At the r2SCAN+SOC level, HfNb2Ge in Cmcm (remark: doubtful: it includes the strain energy of another functional's geometry) shows a formation energy from the elements of -0.5 eV/atom.
At the r2SCAN+D3(BJ) level, W2MoSeS3Te2 in Cm shows a formation energy from the elements of -0.6 eV/atom.